formula & symmetry & case & theory & remark & result & experiment \\
\hline
neighborite (NaMgF3) & - & (100) face, slab thickness = 5.5 Å & DFT (PBEsol) & - & surface energy 0.63 J/m2 & - \\
(100) orthorhombic KC surface & #71 & slab thickness = 7.0 Å & PBE+D3(BJ) & - & ionization energy 3.83 eV & - \\
(11-20) rhombohedral Ga2O3 surface & #148 & slab thickness = 5.1 Å & DFT (PBE) & - & calculated band gap 2.11 eV & bulk Ga2O3 (C2/m): band gap 4.8 eV \\
monoclinic ordered Sn0.5Ge0.5S & #11 & free-standing 2D crystal, layer count 2 & r2SCAN meta-GGA & - & ionization energy 4.86 eV & - \\
tetragonal Co2Cu & #139 & - & PET-OMat-S (machine-learned potential) & without LO-TO splitting & highest zone-center phonon frequency 263 cm-1 & - \\
cubic ordered BeSe0.75S0.25 & #215 & neutral interstitial oxygen atom, simulation box of 64 atoms & r2SCAN meta-GGA & - & largest shift of a host atom 0.650 Å & - \\
HfMoO5 & Cm & (010) surface, 9.6 Å film & r2SCAN meta-GGA & - & ionization energy 7.18 eV & - \\
tetragonal ordered Mg0.8Zn0.2O & #87 & neutral magnesium-site vacancy, 40-atom supercell, elemental reference states & DFT (PBEsol) & - & formation energy 7.74 eV & - \\
triclinic In8AlGa3P12 & #1 & - & DFT (PBEsol) & - & mean distance from Al to its 4 nearest neighbours 2.390 Å & - \\
orthorhombic AlGa2N3 & #42 & free-standing 2D crystal, layer count 3 & DFT-LDA & - & electron affinity 3.65 eV & - \\
monoclinic ordered Zr0.5Ti0.5O2 & #13 & - & DFT (PBEsol) & - & volume 12.7 Å³/atom & - \\
NiPt & P-6m2 & - & MACE-MPA-0 (machine-learned potential) & - & volume 13.6 Å³/atom & - \\
rhombohedral Hf2Ge3SiN8 & #166 & - & DFT-LDA & doubtful: it includes the strain energy of another functional's geometry & formation energy -1.04 eV/atom & - \\
Ni2In3 & - & (0001)-oriented film, t ≈ 11 Å, outermost In atoms replaced with Al & rVV10 & - & calculated band gap 0.00 eV & - \\
GaAlNAs & P3m1 & - & DFT (PBE) & - & density of states within about 0.2 eV of the Fermi level 0.110 states/eV per atom & - \\
Nb2CIn MAX phase & - & substitutional tungsten on the niobium site, 1 out of 16 & WC & - & density of states within about 0.4 eV of the Fermi level 0.454 states/eV per atom & - \\